DFT results

| Crystal | Theory | Remark | Ionic part of the static dielectric constant |
|---|---|---|---|
| amorphous In-Ge oxide (In:Ge = 5:1) | r2SCAN | a learned potential made the glass; not checked against measurements; sensitive to soft modes | 11.2 |
| amorphous In-Al-Zn-O (In:Al:Zn = 3:1:2) | r2SCAN | a learned potential made the glass; not checked against measurements; sensitive to soft modes | 10.2 |
| a-InZnO_x (In:Zn = 5:1) | r2SCAN | a learned potential made the glass; sensitive to soft modes | 11.3 |
| amorphous In-Ga-Zn-O (In:Ga:Zn = 2:2:1) | r2SCAN | a learned potential made the glass; sensitive to soft modes | 8.9 |
| amorphous In-Ga-Zn-O (In:Ga:Zn = 1:1:4) | r2SCAN | a learned potential made the glass; sensitive to soft modes | 8.6 |
| a-InSnO_x (In:Sn = 1:1) | r2SCAN | a learned potential made the glass; not checked against measurements; sensitive to soft modes | 11.3 |
| amorphous In-Ga-Zn-O (In:Ga:Zn = 1:3:6) | r2SCAN | a learned potential made the glass; sensitive to soft modes | 8.2 |